Simulation summary

| formula | case | theory | average transverse effective charge Z*$_{T}$ of Sc [e] | average transverse effective charge Z*$_{T}$ of Zr [e] | average transverse effective charge Z*$_{T}$ of O [e] |
|---|---|---|---|---|---|
| t-ZrO$_{2}$:Sc (P42/nmc) with 12.5% Sc on the cation sublattice and 3.12% charge-compensating V_O on the O sublattice | ε$_{xx}$ = ε$_{yy}$ = -2% referred to the polar phase's (001) plane, this phase's own lowest-energy orientation, one SQS realization, Zr$_{28}$Sc$_{4}$O$_{62}$ | r2SCAN+rVV10 | 3.97 | 5.40 | -2.70 |